Task: estimate the SCAN result for Hf3VCN3 (Amm2, No. 38) (remark: doubtful).
Answer: cell volume per atom 11.1 Å^3/atom

Q: What does DFT (PBEsol) give for L12 NbRu3?
A: The near-Fermi-level density of states (DOS, window half-width ≈ 0.2 eV) is 1.090 states/eV per atom and the mean Fermi velocity ⟨vF⟩ is 4.977 10⁵ m/s.

Q: What does DFT (PBE) give for Ba3SrO2Cl4 (Cm, No. 8)?
A: The mean distance between the Cl site and its first-shell neighbors is 3.516 Å.

Task: estimate the SevenNet-l3i5 (machine-learned potential) result for MgZnTe2 (R3m, No. 160).
Answer: lowest zone-center optical phonon frequency (negative if imaginary) 39.25 cm-1